Computed values

Within r2SCAN, LiHfSnS4 (space group Imma) is found to have a Hf 5d PDOS at EF (states/eV/Hf atom) of 0.49, a Sn 5s PDOS at EF (states/eV/Sn atom) of 0.52, a Sn 5p PDOS at EF (states/eV/Sn atom) of 0.029 and a S 3p PDOS at EF (states/eV/S atom) of 0.16.